Calculated properties

According to r²SCAN+rVV10, Y2O2Se (P-3m1) has a net moment of 0.00 μB/atom. At the rev-vdW-DF2 level, rhombohedral LaThSbS (R3m, rhombohedral) shows a net moment of 0.00 μB/atom. At the HSE06+D3 level, Sb2O(SeO3)2 (Imm2) shows a net moment of 0.00 μB/atom. According to r²SCAN+U+rVV10, rhombohedral SrNiO3 (R32, rhombohedral) has a net moment of 0.00 μB/atom. At the r²SCAN+U level, orthorhombic CsTlCu2O2 (Pmn21, orthorhombic) shows a net moment of 0.00 μB/atom. At the r²SCAN level, SrThOs2Ir2B4 (F222) shows a net moment of 0.00 μB/atom. According to r²SCAN+rVV10, cubic ZrIrBi (F-43m, cubic) has a net moment of 0.00 μB/atom. At the r²SCAN level, Nb2Ge (P-62m) (remark: the magnetic order is undecided) shows a net moment of 0.03 μB/atom. At the r²SCAN level, orthorhombic Mo3O7F2 (Cmcm, orthorhombic) shows a net moment of 0.00 μB/atom. At the r²SCANh level, orthorhombic Sn4GePI (Fdd2, orthorhombic) shows a net moment of 0.00 μB/atom. At the r²SCAN level, Y2W3O12 (P-1) shows a net moment of 0.00 μB/atom. According to r²SCAN+U, 2H-CuCrO2 has a net moment of 0.00 μB/atom. At the HSE level, Al2S3 (R-3c) shows a net moment of 0.00 μB/atom. According to r²SCAN, triclinic BiCuS (P1, triclinic) has a net moment of 0.00 μB/atom. At the HSE level, orthorhombic Ba2GeO3(TeO3) (P212121, orthorhombic) shows a net moment of 0.00 μB/atom. According to HSE06+D3, ZnAlNOF6 (Ima2) has a net moment of 0.00 μB/atom. According to r²SCAN, rhombohedral LaIr4Ge3P9 (R3, rhombohedral) has a net moment of 0.00 μB/atom. At the r²SCAN level, orthorhombic Li2Al2GeP4 (I222, orthorhombic) shows a net moment of 0.00 μB/atom. At the r²SCAN level, trigonal Ra4Ba2Hf5TiO18 (P-3m1, trigonal) shows a net moment of 0.00 μB/atom. According to r²SCAN, tetragonal Ti2AlC (P4/nmm, tetragonal) has a net moment of 0.00 μB/atom. At the r²SCAN level, tetragonal P2O5 (P4122, tetragonal) shows a net moment of 0.00 μB/atom. At the r²SCAN+U level, trigonal Mg2VO3 (P-3m1, trigonal) shows a net moment of 0.00 μB/atom. At the r²SCAN level, tetragonal Hf2SnGeO8 (I-42m, tetragonal) shows a net moment of 0.00 μB/atom. At the r²SCAN level, Sc3AlB4N2 (R-3m) shows a net moment of 0.00 μB/atom. According to r²SCAN, Mg4Cu4Sn3Ge (P-43m) has a net moment of 0.00 μB/atom. At the HSE level, orthorhombic Cu2SiTe3 (Pnnm, orthorhombic) shows a net moment of 0.00 μB/atom. According to r²SCAN, orthorhombic Ir2Te3 (Pbcn, orthorhombic) has a net moment of 0.00 μB/atom. At the r²SCAN level, triclinic LiPtAsO5 (P-1, triclinic) shows a net moment of 0.00 μB/atom. According to vdW-DF-cx, PtSeS (R3m) has a net moment of 0.00 μB/atom. According to r²SCAN+rVV10, rhombohedral MgSn6Ge7Te14 (R3, rhombohedral) has a net moment of 0.00 μB/atom. According to r²SCAN+rVV10, trigonal In2SnTe3 (P3m1, trigonal) has a net moment of 0.00 μB/atom. According to r²SCAN, monoclinic Cs6Cu2Si2Te7Se (Cm, monoclinic) has a net moment of 0.00 μB/atom.